DFT results

Na<sub>2</sub>In<sub>4</sub>ICl<sub>5</sub> in C2/m | GGA-PBEsol (remark: doubtful: the cell and its end members may not have kept one structure) | ΔH<sub>mix</sub> relative to NaIn<sub>2</sub>I<sub>3</sub> (Immm) and NaIn<sub>2</sub>Cl<sub>3</sub> (Immm): 3.056 meV atom⁻¹
Na<sub>2</sub>In<sub>4</sub>I<sub>3</sub>Cl<sub>3</sub> in C2 | PET-OMat-S (machine-learned potential) (remark: doubtful: the cell and its end members may not have kept one structure) | ΔH<sub>mix</sub> relative to NaIn<sub>2</sub>I<sub>3</sub> (Immm) and NaIn<sub>2</sub>Cl<sub>3</sub> (Immm): 0.583 meV atom⁻¹